Calculated properties

Task: estimate the r2SCAN result for V2Co3Si in P6_3/mmc.
Answer: total magnetic moment per atom 0.00 μ_B/atom

Q: What does r2SCAN+rVV10 give for Ta2NbBr2Cl5 in C2/m?
A: The total magnetic moment per atom is 0.00 μ_B/atom.

Task: estimate the PBE0 result for lithium difluorophosphate (LiPO2F2) in Cc.
Answer: total magnetic moment per atom 0.00 μ_B/atom

Q: What does PBE give for LaRhC2 in P4_1?
A: The total magnetic moment per atom is 0.00 μ_B/atom.

Task: estimate the r2SCAN result for KInSn2 in P2_12_12_1.
Answer: total magnetic moment per atom 0.00 μ_B/atom

Task: estimate the r2SCAN result for Cs2NaIrF6 in Fm-3m.
Answer: total magnetic moment per atom 0.00 μ_B/atom

Task: estimate the PBEsol result for Ti2V4H13 in Amm2.
Answer: total magnetic moment per atom 0.00 μ_B/atom

Q: What does PBE give for Lu2NiOs3 in R-3m?
A: The total magnetic moment per atom is 0.00 μ_B/atom.